First-principles data

Compound, Symmetry, Case, Theory, Result
Ag₃HfS₄, "P4̄3m, no. 215", "neutral S vacancy (V_S), supercell of 32 atoms", vdW-DF2, DOS within ~0.4 eV of EF 0.530 states/eV per atom
BrC₂CsN₂Ni, "I4/mmm, no. 139", "neutral N vacancy (V_N), supercell size: 28 atoms, reference: pure elements", DFT-r2SCAN, E_form 5.08 eV